Calculated properties

## Pt₂Cu₅Ni intermetallic in I4/mmm
WC results
remark: doubtful: it includes the strain energy of another functional's geometry
mixing energy relative to PtNi₃ and PtCu₃ in the Pm3̄m structure: 23.03 meV per atom